First-principles data

Mo substituting for Sc at the Σ5 (310)[001] symmetric tilt grain boundary in L12 Al3Sc, 0.95 solute atoms per nm²
functional: DFT (PBEsol)
remark: not checked against measurements
segregation energy at the most favourable site relative to the corresponding bulk Al₃Sc site, negative if bound: -0.70 eV